1. ZrPtGa in P-62c: r2SCAN formation energy from the elements -1.08 eV atom⁻¹
2. Mg5CdO6 in C2/m: r2SCAN bulk modulus B_0 161 GPa
3. ScFeGe2 in Pbam: r2SCAN formation energy from the elements -0.48 eV atom⁻¹
4. LiBa2Rh in R3m: PBEsol minimum eigenvalue of the electron-phonon resistivity tensor ρ_e-ph at room temperature 55.38 μΩ cm, resistivity anisotropy ρ_max/ρ_min 1.25, phonon contribution to the electrical resistivity at 77 K (Ziman formula) 14.70 μΩ cm, relative temperature coefficient of the electron-phonon resistivity, d(ln ρ)/dT, at room temperature 0.342 % per K, τ_Drude(300 K) 22.7 fs, unscreened plasma energy ħω_p calculated with the PBEsol functional 1.84 eV
5. AlB2-type TaB2 in P6/mmm: r²SCAN+rVV10 formation energy from the elements -0.70 eV atom⁻¹; vs observed: formation enthalpy = -50.2 kcal/mol, or -0.726 eV/atom
6. CdAlBiTe in R3m: HSE06 with spin-orbit coupling SOC-included electronic gap at the HSE06 level 0.08 eV, E_inv (HSE06, negative for inverted bands) 0.08 eV
7. TlCrO3 in Pnma: r²SCAN+U+rVV10 formation energy from the elements -1.63 eV atom⁻¹
8. In2TiO5 in Pnma: r2SCAN high-frequency dielectric constant ε_∞ (r2SCAN) 4.97